Calculated properties

r²SCAN run on Li6O4 (space group No. 164) finished: D_calc = 2.09 g cm⁻³, energy above the convex hull of competing phases = 47 meV atom⁻¹, cohesive energy = 3.84 eV atom⁻¹